Simulation summary

tetragonal Ti3Ni2Zn3 (P4/mmm, #123) | r2SCAN meta-GGA | site magnetic moment (max.): 0.71 μ_B | Js: 0.00 T | spin polarization ratio at the Fermi energy (absolute value): 0.00 % | ferromagnetic stabilization energy relative to the lowest competing magnetic order: -8 meV per magnetic atom
orthorhombic Hf5Ge4 (Pnma, #62), (010)-oriented surface | r2SCAN meta-GGA | WF: 4.9 eV
orthorhombic HgSnBi2 (Pmmn, #59) | r2SCAN+rVV10 | mean atomic volume: 29 A^3/atom
rhombohedral Zr4Ta2C5 (R-3m, #166) | r2SCAN meta-GGA | bulk modulus B0: 239 GPa
triclinic Ag2HgSnTe3S (P1, #1), (101)-oriented surface | r2SCAN+rVV10 (remark: perhaps lowered by a distortion) | surface energy γ: 0.3 J/m²
Ca2SnO4 (Pbam) | r2SCAN+rVV10 | computed min. direct gap: 3.51 eV; vs expt.: band gap 5.05 eV
hexagonal Nb3Te4 (P63/m, #176), (10-10)-oriented surface, slab: large | the study of adsorption in HSE06+D4 (starting from r2SCAN+rVV10's structures) | E_ads of CO (HSE06+D4): -2.62 eV
Y2CdS4 thiospinel, (100)-oriented surface | r2SCAN meta-GGA | surface energy γ: 0.7 J/m²
C14 Laves phase Mo2Ni3Si, (11-21)-oriented surface | r2SCAN meta-GGA | surface energy γ: 3.0 J/m²
Cu2CdGeTe4 (I-42m) | r2SCAN+rVV10 | E_surf for the lowest-energy termination of the most easily formed face: 0.36 J/m²
hexagonal BaAg3Te3 (P63/m, #176) | r2SCAN meta-GGA | bulk modulus B0: 23 GPa
orthorhombic VRh (Cmmm, #65), (201)-oriented surface | r2SCAN meta-GGA | WF: 4.4 eV
orthorhombic MnSI (Pmmn, #59) | r2SCAN+rVV10 | bulk modulus B0: 27 GPa
cubic Sm2Mn2O7 (Fd-3m, #227) | r2SCAN meta-GGA | density: 6.84 g/cm^3 | formation energy with respect to competing phases: -20 meV atom⁻¹
LaSnSbO6 (P312) | r2SCAN meta-GGA | density: 6.13 g/cm^3 | formation energy with respect to competing phases: -8 meV atom⁻¹ | cohesive energy (E_coh): 5.33 eV atom⁻¹
trigonal ScTi2N3 (P-3m1, #164) | r2SCAN meta-GGA | density: 5.04 g/cm^3 | formation energy with respect to competing phases: 11 meV atom⁻¹ | cohesive energy (E_coh): 6.64 eV atom⁻¹ | density of states at the Fermi energy: 0.35 per eV per atom